Computed values

r2SCAN meta-GGA run on amorphous multicomponent oxide with In, Ga and Zn cations in a mole ratio of 3:1:1, In atom (bonded to 6 O; 3.11 Å from the defect) at interstitial H (charge -1; as a hydroxyl; nearest metals Ga at 2.4 Å, In at 2.5 Å, In at 2.6 Å, Ga at 2.9 Å and In at 3.1 Å) (remark: such values missed their lab check, which had only other elements; a learned potential made the glass; it may ionize in a larger cell; metals trap two of the electrons, and in HSE06 such forms are almost never as stable as charge +1; includes a lasting rearrangement of the glass) finished: C_Q (e²qQ/h) of ¹¹⁵In = 109 MHz, electric-field-gradient (EFG) asymmetry η = 0.39